Calculated properties

formula; symmetry; theory; remark; ΔH_f [eV per atom]; experiment
rhombohedral BiCsSSe; R3m, no. 160; hybrid DFT (HSE06); -; -0.81; -
rhombohedral CdPb4S2Se3; R-3m, no. 166; MS-PBEl; doubtful: it includes the strain energy of another functional's geometry; -0.46; -
orthorhombic HgCd3Se4; Pmm2, no. 25; mBEEF; -; -0.57; -
tetragonal NbZrHfSb; I4/mmm, no. 139; SevenNet-l3i5 (machine-learned potential); -; -0.25; -
orthorhombic SnCa2; -; PET-OMat-S (machine-learned potential); -; -0.65; -
Rh2Pt5; C2/m; MS-PBEl; doubtful: it includes the strain energy of another functional's geometry; -0.02; -
InGe2Te3; Immm; DFT-LDA; doubtful: it includes the strain energy of another functional's geometry; -0.13; -
tetragonal Pd2La3O7; I4/mmm, no. 139; r2SCAN+rVV10; -; -2.42; -
orthorhombic AlFeLi2O4; Pmn21, no. 31; DFT (PBEsol); -; -2.17; -
CdHfN2; I41/amd; LAK; doubtful: it includes the strain energy of another functional's geometry; -0.91; -
orthorhombic MnTlAgTe2; F222, no. 22; DFT (r2SCAN); doubtful: it includes the strain energy of another functional's geometry; -0.38; -
rhombohedral BiAg2KCl6; R-3, no. 148; DFT (PBEsol); -; -0.99; -
Hf2ZrGeSe8; Cmmm; SevenNet-l3i5 (machine-learned potential); -; -0.90; -
Au5Si; C2/m; WC; doubtful: it includes the strain energy of another functional's geometry; 0.07; -
monoclinic Pb5Y4Ge; C2/m, no. 12; BEEF-vdW; doubtful: it includes the strain energy of another functional's geometry; -0.35; -
rhombohedral W2VTaC3; R3m, no. 160; DFT (r2SCAN); -; -0.25; -
Co2Pt3; R-3m; DFT (PBEsol); -; 0.01; -
tetragonal AgBGeS4; I-4, no. 82; WC; doubtful: it includes the strain energy of another functional's geometry; -0.34; -
Li2YScTe4; P-1; DFT (r2SCAN); -; -1.42; -
hexagonal Sn2V; P6222, no. 180; SevenNet-l3i5 (machine-learned potential); -; 0.23; -
hexagonal Co3Mn; P63/mmc, no. 194; DFT (r2SCAN); -; 0.05; -
trigonal PtSnNbS6; P3m1, no. 156; rev-vdW-DF2; -; -0.69; -
tetragonal Ta2Hf3C3N2; I4/mmm, no. 139; DFT (PBEsol); -; -1.23; -
orthorhombic Ir5Lu2B4; Fmmm, no. 69; r2SCAN+SOC; -; -0.77; -
BaCaZnP2; Cmc21; PET-OMat-S (machine-learned potential); -; -0.98; -
rhombohedral In2LaNaCl6; R3, no. 146; MACE-MPA-0 (machine-learned potential); -; -1.77; -
rhombohedral GaPt2RhSc4; R-3m, no. 166; MACE-MPA-0 (machine-learned potential); -; -1.03; -
tetragonal Ge4SnO5; I4, no. 79; DFT (PBEsol); -; -0.97; -
trigonal Ga3B3As4Sb2; P3m1, no. 156; hybrid DFT (HSE06); -; -0.03; -
monoclinic Ni4Co3; C2/m, no. 12; DFT-LDA; doubtful: it includes the strain energy of another functional's geometry; 0.03; -
tetragonal La2SrTe2F4; I4/mmm, no. 139; OFR2; -; -3.20; -
anatase-type ZrO2; I41/amd, no. 141; DFT-LDA; doubtful: it includes the strain energy of another functional's geometry; -3.76; ZrO2 (baddeleyite, P21/c): formation enthalpy -3.8023 eV/atom